SnS (R3m) | r2SCAN+rVV10 | E_f -0.43 eV atom⁻¹; vs observed: SnS (Pnma): formation enthalpy -101.8 kJ/mol (298 K)
Rb2GaAlSn4 (P2_1) | r2SCAN | formation energy ΔEcp relative to the most competing phases 68 meV atom⁻¹
ZnGa6SiAs8 (F-43m), wavelength: 850, thickness: 600, diameter: 5, bias: 1.2, gap: HSE06, bands: hse06 | HSE06, with r2SCAN's spin-orbit correction | computed photodiode Eg 0.56 eV
Fe5Sn (P-3m1) | r2SCAN | magnetic moment per atom 2.18 μB per atom
FrH (Pm-3m) | r2SCAN with independent particles and HSE06's gap, where absorption reaches 1 per μm (remark: by direct transitions alone, 0.05 eV above the indirect gap) | absorption onset (α = 1 μm⁻¹) 3.24 eV
GeSeS (Pmm2) | r2SCAN+rVV10 | E_f -0.30 eV atom⁻¹
Cs4Cu6O5 (P31m) | r2SCAN+U | density ρ 4.63 g/cm^3 | formation energy ΔEcp relative to the most competing phases 9 meV atom⁻¹
LaSi2 (P6/mmm), spin-orbit: if heavy | linear response in r2SCAN | total EPC strength 1.09